DFT results

HSE06 hybrid DFT run on tetragonal scheelite BiVO4 (No. 88) finished: calculated band gap = 3.39 eV
vdW-DF run on TeF6 (Im-3m), at 6 GPa finished: calculated band gap = 3.00 eV
r2SCAN meta-GGA run on hexagonal Sc2S (No. 186) finished: calculated band gap = 0.00 eV
r2SCAN meta-GGA run on rhombohedral Sn2Pb3Se3Te2 (No. 166) finished: calculated band gap = 0.28 eV